Simulation summary

At the r2SCAN+rVV10 level, Rb2LiPS4 in P-1 shows an average partial charge on rubidium by Bader partitioning of 0.83 e, an average partial charge on lithium by Bader partitioning of 0.88 e, an average partial charge on phosphorus by Bader partitioning of 1.56 e and an average partial charge on sulfur by Bader partitioning of -1.02 e. According to DFT-r2SCAN, W3Co3N in Fd-3m has an average partial charge on tungsten by Bader partitioning of 0.77 e, an average partial charge on cobalt by Bader partitioning of -0.21 e and an average partial charge on nitrogen by Bader partitioning of -1.68 e.